* SrTiO3 in the cubic Pm-3m structure with 12.5% of the Ti atoms replaced by W (2.1×10²¹ cm⁻³), periodically doped with neutral impurities, r2SCAN cell parameters from before doping, excluding SOC: HSE06 on r²SCAN geometries (remark: not checked against measurements; unreliable, as the coarse k-mesh may polarize the carriers falsely) magnetic moment per dopant 1.38 μB, magnetic moment on W 0.53 μB, magnetic moment on W's neighbors -0.04 μB